When molybdenum interstitial in amorphous Ta50N32O18 (atom relaxed after insertion at the largest voids, unweighted mean over sites) is calculated with r²SCAN (remark: a learned potential made the glass), the QTAIM charge of Mo at the equilibrium position is 0.67 e, the Bader atomic volume of Mo in the relaxed resting position is 15.8 Å3, the μ(Mo) at the equilibrium site is 0.1 μ_B and the d_NN of Mo at its relaxed site is 2.06 angstrom.
When a near-interfacial In DB backed by one O and two As in the HfO2/InAs(001) heterostructure (In-terminated substrate) (0.3 Å into the InAs from interface 1, the upper cation-terminated (001) face of InAs against HfO2, total charge 0, reaction: In• + H2 → In-H + H) is calculated with LC-ωPBE (remark: one path at one site in one model; the released atom ends up bonded, not free; not checked against measurements), the relative energy of the initial state (zero: separated neutral dangling bond and H2 gas molecule) is 0.19 eV, the energy of the transition state with respect to the neutral dangling bond plus free H2 is 1.61 eV, the energy of the reaction-path end point relative to the neutral dangling bond and H2 at infinite separation is 1.05 eV and the reaction energy from isolated reactants to isolated products is 1.64 eV.
When the gas-phase dissociation ZnMe(OMe)⁺ → ZnMe⁺ + OCH3 is calculated with ωB97M-V//ωB97X-D3(BJ) (remark: not checked against measurements), the dissociation energy at 0 K is 1.87 eV.
We ran transition-state theory on ωB97M-V//r²SCAN+rVV10 on the reaction O-H* + RuCpEt(CO)2 → O-RuEt(CO)2* + CpH (RuCpEt(CO)2 = dicarbonyl(cyclopentadienyl)(ethyl)ruthenium) on methylated amorphous SiO2 (a model of SiOCH), with 2.8 Si-CH3 and 1.4 OH per nm² (1.45 nm² cell, gas at 10 Pa) (remark: r2SCAN+rVV10 missed its lab check on sticking probabilities; one patch of a glass that a learned potential made; the slab may have a lower form) and found that its Arrhenius activation energy referenced to the adsorbed state at 250 °C is 1.48 eV, its log10 of the first-order rate constant for reaction of the adsorbed species, in s⁻¹, at 250 °C is -1.4, its base-10 logarithm of the reverse rate coefficient in s⁻¹ at 250 °C is 8.7 and its log10 of the probability of reaction per gas-surface collision at 250 °C is -14.2.
We ran LAK on r²SCAN geometries on an In atom (bonded to 4 O; to 5 O without the defect; 2.36 Å from the defect) at an O vacancy holding one H (charge +1; as H on metal; the missing O was bonded to 4 In; nearest metals In at 2.2 Å, In at 2.2 Å, In at 2.4 Å, In at 2.6 Å and In at 3.6 Å) in amorphous In2O3 (remark: such values missed their lab check, which had only other elements; a learned potential made the glass; includes a lasting rearrangement of the glass; the sign means little, as η is near 1) and found that its ¹¹⁵In C_Q is 229 MHz.
We ran PBE0-D3(BJ)//ωB97X-D3(BJ) on SF3Cl⁻ formation by electron attachment to gas-phase SF4Cl with loss of a neutral fluorine atom (remark: not checked against measurements) and found that its thermochemical reaction threshold ΔE(0 K) is -0.42 eV.
When the reaction Cl* + H* → HCl(g) (recombinative desorption) at neighbouring atoms of two dimers in one row (Si-Cl and Si-H) on otherwise H-covered Si(001)-(2×1) with an in-plane strain of +3.0% (2.51 nm² supercell) is calculated with r²SCAN+rVV10, the ZPE correction to E_a is -0.08 eV and the ZPE correction to the reaction energy, with separated products as the final state is -0.08 eV.
We ran transition-state theory on optB88-vdW//r²SCAN+rVV10 on the reaction Hf(NEtMe)4 → C12H31HfN4* + H* (by C-H scission; Hf(NEtMe)4 = tetrakis(ethylmethylamido)hafnium) at a full inhibitor layer of butanal (bound by butanal → C4H7O* + ½ H2; 3.8 per nm²), less one molecule per cell, on Ru(0001) (clean surface) (10 Pa gas pressure, 1.57 nm² cell) (remark: not checked against measurements; assumes that the H is carried off; the inhibitors move aside, over an unknown barrier; with estimated vibrations) and found that its lg(r_net / s⁻¹) per site, competing pathways excluded, T = 150 °C is 1.3, its lg(r_net / s⁻¹) per site, competing pathways excluded, T = 250 °C is -0.3 and its lg(r_net / s⁻¹) per site, competing pathways excluded, T = 350 °C is -1.3.